Simulation summary

Formula	Symmetry	Functional	Result
FeNb$_{3}$S$_{6}$	P6$_{3}$22	DFT (r2SCAN)	imaginary part of the interband dielectric function at 0.5 eV 11; imaginary part of the interband dielectric function at 0.75 eV 6.4; imaginary part of the interband dielectric function at 1 eV 5.4; imaginary part of the interband dielectric function at 1.25 eV 5.5; imaginary part of the interband dielectric function at 1.5 eV 5.7; imaginary part of the interband dielectric function at 2 eV 5.5
MgAg$_{6}$Sb	P4/mmm	DFT (r2SCAN)	imaginary part of the interband dielectric function at 3 eV 8.0; imaginary part of the interband dielectric function at 5 eV 4.3
Fe5CoRh2	I4/mmm	DFT (r2SCAN)	imaginary part of the interband dielectric function at 3 eV 22; imaginary part of the interband dielectric function at 5 eV 6.2
Mn$_{4}$Al$_{11}$	P$\bar{1}$	DFT (r2SCAN)	imaginary part of the interband dielectric function at 3 eV 23; imaginary part of the interband dielectric function at 5 eV 14
Mg$_{2}$AuIn$_{8}$	P4/mmm	DFT (r2SCAN)	imaginary part of the interband dielectric function at 3 eV 4.8; imaginary part of the interband dielectric function at 5 eV 1.3
ScCuGa$_{2}$	Pnma	DFT (r2SCAN)	imaginary part of the interband dielectric function at 3 eV 16; imaginary part of the interband dielectric function at 5 eV 9.6
Zr3Pd2Pt	P21/m	DFT (r2SCAN)	imaginary part of the interband dielectric function at 0.5 eV 74; imaginary part of the interband dielectric function at 0.75 eV 50; imaginary part of the interband dielectric function at 1 eV 37; imaginary part of the interband dielectric function at 1.25 eV 32; imaginary part of the interband dielectric function at 1.5 eV 27; imaginary part of the interband dielectric function at 2 eV 19
SrZn2Si2	P21/m	DFT (r2SCAN)	imaginary part of the interband dielectric function at 3 eV 25; imaginary part of the interband dielectric function at 5 eV 7.1